r²SCAN+rVV10 run on K3CeY3Se8 [R-3m] finished: per-atom electron population of the occupied K(3p) states = 6.0, potassium 3p band centre (filled states only, valence band top at zero) = -12.96 eV, per-atom electron population of the occupied Ce(5d) states = 2.1, per-atom electron population of the occupied Ce(4f) states = 1.0, cerium 4f band centre (filled states only, valence band top at zero) = -0.52 eV, per-atom electron population of the occupied Y(4d) states = 1.7
r2SCAN run on Heusler Ru2MnGa finished: per-atom electron population of the occupied Ga(4p) states = 2.3, centre of gravity of the occupied Ga 4p states with respect to the Fermi energy = -3.66 eV
r2SCAN run on SrAg6Sn6 [Immm, no. 71] finished: per-atom electron population of the occupied Ag(4d) states = 9.8, centre of gravity of the occupied Ag 4d states with respect to the Fermi energy = -5.31 eV, per-atom electron population of the occupied Sn(5s) states = 1.7, centre of gravity of the occupied Sn 5s states with respect to the Fermi energy = -7.19 eV, per-atom electron population of the occupied Sn(5p) states = 2.9, centre of gravity of the occupied Sn 5p states with respect to the Fermi energy = -3.13 eV
r2SCAN run on SrNp2N4 [Cmcm, no. 63] finished: per-atom electron population of the occupied Np(6d) states = 1.8, neptunium 6d band centre (filled states only, valence band top at zero) = -3.23 eV, per-atom electron population of the occupied Np(5f) states = 3.8, neptunium 5f band centre (filled states only, valence band top at zero) = -1.20 eV, per-atom electron population of the occupied N(2p) states = 3.8, nitrogen 2p band centre (filled states only, valence band top at zero) = -2.59 eV
r²SCAN+U run on La3YCu2O8 [P4mm, no. 99] finished: per-atom electron population of the occupied Cu(3d) states = 9.2, copper 3d band centre (filled states only, valence band top at zero) = -3.87 eV, per-atom electron population of the occupied O(2p) states = 4.9, oxygen 2p band centre (filled states only, valence band top at zero) = -1.75 eV
r2SCAN run on L12 HfPt3 [Pm-3m, no. 221] finished: per-atom electron population of the occupied Hf(5d) states = 2.9, centre of gravity of the occupied Hf 5d states with respect to the Fermi energy = -4.75 eV, per-atom electron population of the occupied Pt(5d) states = 8.9, centre of gravity of the occupied Pt 5d states with respect to the Fermi energy = -4.46 eV
r2SCAN run on Ba2Sr2Ca3 [R-3m, no. 166] finished: per-atom electron population of the occupied Ba(5p) states = 6.0, centre of gravity of the occupied Ba 5p states with respect to the Fermi energy = -14.53 eV
r2SCAN run on La3NiN [Pnma, no. 62] finished: per-atom electron population of the occupied La(5d) states = 2.0, centre of gravity of the occupied La 5d states with respect to the Fermi energy = -1.74 eV, per-atom electron population of the occupied La(4f) states = 0.2, centre of gravity of the occupied La 4f states with respect to the Fermi energy = -1.78 eV, per-atom electron population of the occupied Ni(3d) states = 8.8, centre of gravity of the occupied Ni 3d states with respect to the Fermi energy = -1.86 eV
r2SCAN run on La2FeAl4Ge2 [I4/mmm] finished: per-atom electron population of the occupied Al(3p) states = 2.0, centre of gravity of the occupied Al 3p states with respect to the Fermi energy = -3.46 eV, per-atom electron population of the occupied Ge(4s) states = 1.3, centre of gravity of the occupied Ge 4s states with respect to the Fermi energy = -8.41 eV, per-atom electron population of the occupied Ge(4p) states = 2.8, centre of gravity of the occupied Ge 4p states with respect to the Fermi energy = -2.60 eV
r2SCAN run on Rb4LiCd3F12 [Im-3m, no. 229] finished: per-atom electron population of the occupied Rb(4p) states = 6.0, centre of gravity of the occupied Rb 4p states with respect to the Fermi energy = -7.66 eV, per-atom electron population of the occupied Cd(4d) states = 9.9, centre of gravity of the occupied Cd 4d states with respect to the Fermi energy = -5.39 eV, per-atom electron population of the occupied F(2p) states = 5.8, centre of gravity of the occupied F 2p states with respect to the Fermi energy = -1.76 eV
r²SCAN+rVV10 run on CsAg2BiS3 [P21/c, no. 14] finished: per-atom electron population of the occupied Cs(5p) states = 6.0, cesium 5p band centre (filled states only, valence band top at zero) = -8.30 eV, per-atom electron population of the occupied Ag(4d) states = 9.8, silver 4d band centre (filled states only, valence band top at zero) = -3.42 eV, per-atom electron population of the occupied Bi(6s) states = 2.0, bismuth 6s band centre (filled states only, valence band top at zero) = -10.07 eV
r²SCAN+rVV10 run on NH4PbI3 [Pnma, no. 62] finished: per-atom electron population of the occupied Pb(6p) states = 1.6, lead 6p band centre (filled states only, valence band top at zero) = -2.96 eV, per-atom electron population of the occupied I(5p) states = 5.4, iodine 5p band centre (filled states only, valence band top at zero) = -1.46 eV
r2SCAN run on ScTa4S8 [P63/mmc, no. 194] finished: per-atom electron population of the occupied Sc(3d) states = 1.6, per-atom electron population of the occupied Ta(5d) states = 4.0, per-atom electron population of the occupied S(3p) states = 4.5, centre of gravity of the occupied S 3p states with respect to the Fermi energy = -3.99 eV
r²SCAN+rVV10 run on Rb3LuP2S8 [P21, no. 4] finished: per-atom electron population of the occupied Rb(4p) states = 6.0, rubidium 4p band centre (filled states only, valence band top at zero) = -10.15 eV, per-atom electron population of the occupied Lu(5d) states = 1.8, per-atom electron population of the occupied Lu(4f) states = 14, lutetium 4f band centre (filled states only, valence band top at zero) = -4.27 eV, per-atom electron population of the occupied P(3p) states = 2.8
r2SCAN run on Hf5Co6Zn [Immm] finished: per-atom electron population of the occupied Hf(5d) states = 3.2, centre of gravity of the occupied Hf 5d states with respect to the Fermi energy = -2.61 eV, per-atom electron population of the occupied Co(3d) states = 7.8, centre of gravity of the occupied Co 3d states with respect to the Fermi energy = -2.20 eV, per-atom electron population of the occupied Zn(3d) states = 9.9, centre of gravity of the occupied Zn 3d states with respect to the Fermi energy = -7.01 eV
r2SCAN run on Ca3Ga2Si4 [C2/m, no. 12] finished: per-atom electron population of the occupied Ga(4s) states = 1.1, centre of gravity of the occupied Ga 4s states with respect to the Fermi energy = -8.06 eV, per-atom electron population of the occupied Ga(4p) states = 2.7, centre of gravity of the occupied Ga 4p states with respect to the Fermi energy = -3.68 eV, per-atom electron population of the occupied Si(3p) states = 3.3, centre of gravity of the occupied Si 3p states with respect to the Fermi energy = -3.82 eV
r²SCAN+rVV10 run on C15H13MnNO5 [P-1] finished: per-atom electron population of the occupied C(2p) states = 2.5, carbon 2p band centre (filled states only, valence band top at zero) = -6.31 eV, per-atom electron population of the occupied O(2p) states = 4.7, oxygen 2p band centre (filled states only, valence band top at zero) = -4.83 eV
r2SCAN run on La2PdCu3 [Pmm2, no. 25] finished: per-atom electron population of the occupied Cu(3d) states = 9.7, centre of gravity of the occupied Cu 3d states with respect to the Fermi energy = -3.10 eV
r2SCAN run on Sc3CrB7 [Cmcm, no. 63] finished: per-atom electron population of the occupied Sc(3d) states = 1.8, centre of gravity of the occupied Sc 3d states with respect to the Fermi energy = -2.57 eV, per-atom electron population of the occupied Cr(3d) states = 5.0, centre of gravity of the occupied Cr 3d states with respect to the Fermi energy = -2.31 eV, per-atom electron population of the occupied B(2p) states = 2.6, centre of gravity of the occupied B 2p states with respect to the Fermi energy = -3.92 eV
r2SCAN run on Cu3Au [Pmmn] finished: per-atom electron population of the occupied Cu(3d) states = 9.8, centre of gravity of the occupied Cu 3d states with respect to the Fermi energy = -2.71 eV, per-atom electron population of the occupied Au(5d) states = 9.7, centre of gravity of the occupied Au 5d states with respect to the Fermi energy = -5.15 eV
r2SCAN run on La2ScZrAs4 [P2/m, no. 10] finished: per-atom electron population of the occupied La(5d) states = 2.1, per-atom electron population of the occupied La(4f) states = 0.2, centre of gravity of the occupied La 4f states with respect to the Fermi energy = -2.02 eV, per-atom electron population of the occupied Sc(3d) states = 1.7, centre of gravity of the occupied Sc 3d states with respect to the Fermi energy = -2.52 eV, per-atom electron population of the occupied Zr(4d) states = 2.8
r²SCAN+rVV10 run on Pd2AuTe4 [C2/m, no. 12] finished: per-atom electron population of the occupied Pd(4d) states = 9.2, centre of gravity of the occupied Pd 4d states with respect to the Fermi energy = -3.60 eV, per-atom electron population of the occupied Au(5d) states = 9.6, centre of gravity of the occupied Au 5d states with respect to the Fermi energy = -5.05 eV, per-atom electron population of the occupied Te(5s) states = 1.9, centre of gravity of the occupied Te 5s states with respect to the Fermi energy = -11.84 eV
r2SCAN run on SrGeSeO6 [P-31c] finished: per-atom electron population of the occupied Ge(4s) states = 0.6, germanium 4s band centre (filled states only, valence band top at zero) = -7.33 eV, per-atom electron population of the occupied Ge(4p) states = 1.0, germanium 4p band centre (filled states only, valence band top at zero) = -4.24 eV, per-atom electron population of the occupied Se(4p) states = 1.4, selenium 4p band centre (filled states only, valence band top at zero) = -5.81 eV
r²SCAN+U run on Pb3Cr2(PO4)4 [P21/c, no. 14] finished: per-atom electron population of the occupied Pb(6s) states = 1.9, lead 6s band centre (filled states only, valence band top at zero) = -5.37 eV, per-atom electron population of the occupied Pb(6p) states = 0.8, lead 6p band centre (filled states only, valence band top at zero) = -3.68 eV, per-atom electron population of the occupied Cr(3d) states = 4.0, chromium 3d band centre (filled states only, valence band top at zero) = -2.16 eV